Calculated properties

When an O atom (bonded to 4 Zn; 2.70 Å from the defect) at an O vacancy holding one H (charge -1; as H on metal; the missing O was bonded to 4 Zn; nearest metals Zn at 1.6 Å, Zn at 1.8 Å, Zn at 1.8 Å, Zn at 2.5 Å and Zn at 3.4 Å) in a-Ga-Zn-O (cation ratio Ga:Zn = 1:5) is calculated with HSE06 on r2SCAN geometries (remark: such values missed their lab check; a learned potential made the glass; metals trap two of the electrons, and in HSE06 such forms are almost never as stable as charge +1), the nuclear quadrupole coupling constant C_Q of ¹⁷O is 1.81 MHz.
We ran r2SCAN on an O atom (bonded to 2 In and 1 Ga; 2.86 Å from the defect) at interstitial H (charge -1; as a hydroxyl; nearest metals In at 2.4 Å, In at 2.7 Å, In at 2.7 Å, In at 3.0 Å and Ga at 3.2 Å) in In-Ga-Zn oxide (amorphous, 3:1:1 metal atomic ratio) (remark: such values missed their lab check; a learned potential made the glass; the structure isn't a minimum in HSE06; it may ionize in a larger cell; metals trap two of the electrons, and in HSE06 such forms are almost never as stable as charge +1; the sign means little, as η is near 1) and found that its nuclear quadrupole coupling constant C_Q of ¹⁷O is -4.49 MHz and its quadrupole asymmetry parameter η is 0.90.
When an O atom (bonded to 1 In and 2 Ga; 2.70 Å from the defect) at interstitial H (charge -1; as H on metal; nearest metals Ga at 1.6 Å, Ga at 2.9 Å, In at 3.0 Å, Zn at 3.5 Å and Ga at 3.5 Å) in In-Ga-Zn oxide (amorphous, 3:2:1 metal atomic ratio) is calculated with LAK on r2SCAN geometries (remark: such values missed their lab check; a learned potential made the glass; usually not the lowest form at this charge), the nuclear quadrupole coupling constant C_Q of ¹⁷O is 5.25 MHz.
When an O atom (of a hydroxyl; neighbours Ga at 1.87 Å (which has 4 O), In at 2.16 Å (5 O); H at 1.006 Å; 1.01 Å from the defect) at interstitial H (charge +1; as a hydroxyl; nearest metals Ga at 2.5 Å, Zn at 2.6 Å, Ga at 2.7 Å, In at 2.7 Å and In at 2.8 Å) in In-Ga-Zn oxide (amorphous, 1:1:2 metal atomic ratio) is calculated with LAK on r2SCAN geometries (remark: such values missed their lab check; a learned potential made the glass; includes a lasting rearrangement of the glass), the nuclear quadrupole coupling constant C_Q of ¹⁷O is 5.51 MHz and the quadrupole asymmetry parameter η is 0.52.
We ran LAK on r2SCAN geometries on an O atom (bonded to 2 In and 1 Ga; to 3 In and 1 Ga without the defect; 2.63 Å from the defect) at an O vacancy (charge +2; the missing O was bonded to 2 In, 1 Ga and 1 Zn; nearest metals Zn at 2.3 Å, Ga at 2.3 Å, In at 2.4 Å, In at 2.4 Å and Zn at 3.7 Å) in melt-quenched amorphous InGaZnO4 (quench rate 3 K/ps) (remark: such values missed their lab check; a learned potential made the glass) and found that its nuclear quadrupole coupling constant C_Q of ¹⁷O is 3.31 MHz.
When an O atom (bonded to 1 In and 2 Ga; 2.84 Å from the defect) at an O vacancy (charge 0; the missing O was bonded to 1 In and 2 Ga; nearest metals Ga at 1.6 Å, Ga at 1.8 Å, In at 2.5 Å, Ga at 3.0 Å and Zn at 3.2 Å) in In-Ga-Zn oxide (amorphous, 1:3:2 metal atomic ratio) is calculated with LAK on r2SCAN geometries (remark: such values missed their lab check; a learned potential made the glass), the nuclear quadrupole coupling constant C_Q of ¹⁷O is 4.19 MHz.
When an O atom (bonded to 2 In and 1 Ga; 2.75 Å from the defect) at an O vacancy with one H 3.5 Å away (charge -1; as H on metal; the missing O was bonded to 2 In and 1 Zn; the metals nearest to the vacant site are In at 1.6 Å, Zn at 1.7 Å, Zn at 1.8 Å, In at 3.6 Å and Zn at 4.0 Å) in In-Ga-Zn oxide (amorphous, 2:1:2 metal atomic ratio) is calculated with LAK on r2SCAN geometries (remark: such values missed their lab check; a learned potential made the glass; metals trap two of the electrons, and in HSE06 such forms are almost never as stable as charge +1), the nuclear quadrupole coupling constant C_Q of ¹⁷O is 5.46 MHz.
When an O atom (bonded to 2 Ga and 1 Zn; 2.83 Å from the defect) at interstitial H (charge -1; as a hydroxyl; nearest metals Ga at 2.4 Å, Zn at 2.7 Å, Ga at 2.8 Å, Ga at 3.0 Å and Ga at 3.0 Å) in amorphous Ga-Zn oxide (Ga:Zn = 2:1) is calculated with LAK on r2SCAN geometries (remark: such values missed their lab check; a learned potential made the glass; metals trap two of the electrons), the nuclear quadrupole coupling constant C_Q of ¹⁷O is 5.29 MHz.
We ran LAK on r2SCAN geometries on an O atom (neighbours In at 2.10 Å (which has 4 O), In at 2.17 Å (4 O), In at 2.18 Å (6 O), In at 2.25 Å (7 O); 2.7 Å from the defect) at an O vacancy (charge 0; the missing O was bonded to 4 In; nearest metals In at 1.7 Å, In at 2.2 Å, In at 2.4 Å, In at 2.8 Å and In at 3.3 Å) in a-In-Ga-O (cation ratio In:Ga = 3:1) (remark: such values missed their lab check; a learned potential made the glass; it may ionize in a larger cell) and found that its nuclear quadrupole coupling constant C_Q of ¹⁷O is 1.16 MHz and its quadrupole asymmetry parameter η is 0.60.
When an O atom (bonded to 3 Ga; 3.74 Å from the defect) at interstitial H (charge -1; as a hydroxyl; nearest metals Ga at 2.6 Å, Ga at 2.6 Å, Ga at 2.8 Å, Ga at 3.4 Å and Zn at 3.4 Å) in In-Ga-Zn oxide (amorphous, 2:3:1 metal atomic ratio) is calculated with r2SCAN (remark: such values missed their lab check; a learned potential made the glass; it may ionize in a larger cell; metals trap two of the electrons, and in HSE06 such forms are almost never as stable as charge +1), the nuclear quadrupole coupling constant C_Q of ¹⁷O is 5.73 MHz and the quadrupole asymmetry parameter η is 0.30.
When an O atom (bonded to 3 In and 1 Ga; 2.90 Å from the defect) at an O vacancy holding one H (charge +1; as H on metal; the missing O was bonded to 2 In and 1 Ga; nearest metals Ga at 1.9 Å, In at 2.1 Å, In at 2.7 Å, In at 3.3 Å and In at 3.5 Å) in a-In-Ga-O (cation ratio In:Ga = 2:1) is calculated with r2SCAN (remark: such values missed their lab check; a learned potential made the glass; the sign means little, as η is near 1), the nuclear quadrupole coupling constant C_Q of ¹⁷O is -1.32 MHz and the quadrupole asymmetry parameter η is 0.91.
When an O atom (bonded to 1 In and 2 Ga at 1.97 to 2.10 Å) in a-In-Ga-O (cation ratio In:Ga = 1:5) (sample 4, generated by quenching, no defect introduced) is calculated with LAK on r2SCAN geometries (remark: such values missed their lab check; a learned potential made the glass), the nuclear quadrupole coupling constant C_Q of ¹⁷O is 4.62 MHz.
When an O atom (bonded to 1 In, 1 Ga and 1 Zn at 1.83 to 2.16 Å) in In-Ga-Zn oxide (amorphous, 1:2:1 metal atomic ratio) (sample 5, generated by quenching, no defect introduced) is calculated with LAK on r2SCAN geometries (remark: such values missed their lab check; a learned potential made the glass), the nuclear quadrupole coupling constant C_Q of ¹⁷O is 5.95 MHz.
We ran LAK on r2SCAN geometries on an O atom (bonded to 3 In and 1 Zn; 3.73 Å from the defect) at interstitial H (charge -1; as a hydroxyl; nearest metals Ga at 2.5 Å, Ga at 2.5 Å, In at 2.6 Å, In at 2.7 Å and In at 2.8 Å) in amorphous In-Ga-Zn oxide (In:Ga:Zn = 4:1:1) (remark: such values missed their lab check; a learned potential made the glass; the structure isn't a minimum in HSE06; metals trap two of the electrons, and in HSE06 such forms are almost never as stable as charge +1) and found that its nuclear quadrupole coupling constant C_Q of ¹⁷O is 1.61 MHz.
We ran HSE06 on r2SCAN geometries on an O atom (bonded to 3 Ga; 3.18 Å from the defect) at an O vacancy with one H 2.7 Å away (charge -1; as H on metal; the missing O was bonded to 1 In and 2 Ga; the metals nearest to the vacant site are Ga at 0.8 Å, In at 2.3 Å, Ga at 2.8 Å, Ga at 3.2 Å and Ga at 3.5 Å) in amorphous In-Ga oxide (In:Ga = 1:2) (remark: such values missed their lab check; a learned potential made the glass; metals trap two of the electrons, and in HSE06 such forms are almost never as stable as charge +1) and found that its nuclear quadrupole coupling constant C_Q of ¹⁷O is 5.78 MHz.
When an O atom (bonded to 4 In; 2.85 Å from the defect) at an O vacancy holding one H (charge +1; as H on metal; the missing O was bonded to 2 In and 1 Zn; nearest metals Zn at 1.9 Å, In at 2.2 Å, In at 2.6 Å, Zn at 2.7 Å and In at 3.3 Å) in amorphous In-Zn oxide (In:Zn = 5:1) is calculated with LAK on r2SCAN geometries (remark: such values missed their lab check; a learned potential made the glass; includes a lasting rearrangement of the glass), the nuclear quadrupole coupling constant C_Q of ¹⁷O is 3.82 MHz.
We ran r2SCAN on an O atom (bonded to 3 Ga; 3.47 Å from the defect) at interstitial H (charge -1; as a hydroxyl; nearest metals Ga at 2.3 Å, Zn at 2.4 Å, Zn at 2.6 Å, Zn at 2.7 Å and Zn at 2.9 Å) in a-Ga-Zn-O (cation ratio Ga:Zn = 1:1) (remark: such values missed their lab check; a learned potential made the glass; metals trap two of the electrons) and found that its nuclear quadrupole coupling constant C_Q of ¹⁷O is 5.32 MHz and its quadrupole asymmetry parameter η is 0.35.
When an O atom (bonded to 2 Ga and 1 Zn; 3.06 Å from the defect) (the higher in coupling of 2 such) at interstitial H (charge +1; as a hydroxyl; nearest metals Zn at 2.4 Å, Zn at 2.5 Å, Ga at 2.6 Å, Zn at 2.7 Å and Ga at 3.4 Å) in a-Ga-Zn-O (cation ratio Ga:Zn = 1:2) is calculated with LAK on r2SCAN geometries (remark: such values missed their lab check; a learned potential made the glass; includes a lasting rearrangement of the glass), the nuclear quadrupole coupling constant C_Q of ¹⁷O is 5.85 MHz.
When an O atom (bonded to 4 In; 2.59 Å from the defect) at interstitial H (charge -1; as a hydroxyl; nearest metals In at 2.5 Å, In at 2.6 Å, In at 2.7 Å, In at 2.9 Å and In at 3.0 Å) in In2O3 (amorphous) is calculated with r2SCAN (remark: such values missed their lab check; a learned potential made the glass; it may ionize in a larger cell; metals trap two of the electrons, and in HSE06 such forms are almost never as stable as charge +1; the sign means little, as η is near 1), the nuclear quadrupole coupling constant C_Q of ¹⁷O is 1.04 MHz and the quadrupole asymmetry parameter η is 0.93.
We ran LAK on r2SCAN geometries on an O atom (bonded to 1 In and 3 Zn; 3.30 Å from the defect) at an O vacancy (charge 0; the missing O was bonded to 3 In and 1 Zn; nearest metals Zn at 1.9 Å, In at 1.9 Å, In at 2.1 Å, In at 2.3 Å and Ga at 3.3 Å) in In-Ga-Zn oxide (amorphous, 2:1:3 metal atomic ratio) (remark: such values missed their lab check; a learned potential made the glass) and found that its nuclear quadrupole coupling constant C_Q of ¹⁷O is -1.17 MHz.
When an O atom (bonded to 3 Ga; 3.62 Å from the defect) at an O vacancy (charge 0; the missing O was bonded to 3 Ga; nearest metals Ga at 1.4 Å, Ga at 1.7 Å, Ga at 2.3 Å, Ga at 3.3 Å and Ga at 3.4 Å) in Ga2O3 (amorphous) is calculated with LAK on r2SCAN geometries (remark: such values missed their lab check; a learned potential made the glass; includes a lasting rearrangement of the glass), the nuclear quadrupole coupling constant C_Q of ¹⁷O is 5.30 MHz.
When an O atom (bonded to 2 Ga and 1 Zn; 2.16 Å from the defect) at interstitial H (charge -1; as a hydroxyl; nearest metals Ga at 2.5 Å, Ga at 2.7 Å, In at 2.7 Å, In at 2.7 Å and Zn at 2.8 Å) in amorphous In-Ga-Zn oxide (In:Ga:Zn = 1:4:1) is calculated with r2SCAN (remark: such values missed their lab check; a learned potential made the glass; metals trap two of the electrons, and in HSE06 such forms are almost never as stable as charge +1; includes a lasting rearrangement of the glass), the nuclear quadrupole coupling constant C_Q of ¹⁷O is 5.17 MHz and the quadrupole asymmetry parameter η is 0.31.
When an O atom (bonded to 4 Zn; 2.72 Å from the defect) at interstitial H (charge -1; as a hydroxyl; nearest metals Zn at 2.4 Å, Zn at 2.4 Å, Zn at 2.4 Å, Zn at 2.6 Å and Zn at 2.7 Å) in a-In-Zn-O (cation ratio In:Zn = 1:5) is calculated with HSE06 on r2SCAN geometries (remark: such values missed their lab check; a learned potential made the glass; metals trap two of the electrons, and in HSE06 such forms are almost never as stable as charge +1; includes a lasting rearrangement of the glass), the nuclear quadrupole coupling constant C_Q of ¹⁷O is -2.19 MHz.
We ran HSE06 on r2SCAN geometries on an O atom (bonded to 4 In; 2.83 Å from the defect) at an O vacancy with one H 2.6 Å away (charge -1; as H on metal; the missing O was bonded to 2 In and 1 Ga; the metals nearest to the vacant site are Ga at 1.6 Å, In at 1.9 Å, In at 2.0 Å, Ga at 3.6 Å and In at 3.7 Å) in a-In-Ga-O (cation ratio In:Ga = 1:1) (remark: such values missed their lab check; a learned potential made the glass; metals trap two of the electrons, and in HSE06 such forms are almost never as stable as charge +1) and found that its nuclear quadrupole coupling constant C_Q of ¹⁷O is 2.87 MHz.